DFT results

Calculations on substitutional copper on the tantalum site in tetragonal TaTiN₂ (I4₁/amd) (alloy with ordered site occupancies) with PBEsol on r2SCAN geometries (remark: not checked against measurements) yield a solution energy of Cu relative to bulk Cu and bulk Ta of 2.98 eV. Calculations on one NH3 molecule in hydrogenated amorphous silicon carbonitride (a-SiCN:H, 39 at.% H, Si₃₆N₂₂C₂₈H₅₄ cell) (energetically preferred site in one glass model, centered 2 Å from the nearest atom of the unperturbed network, closest approach N–H at 1.90 Å) with PBE0-D3(BJ) on r2SCAN+rVV10 geometries (remark: not checked against measurements; the glass is a bond-switching model) yield an E(host + dissolved gas) − E(host) − E(free gas) of -0.60 eV.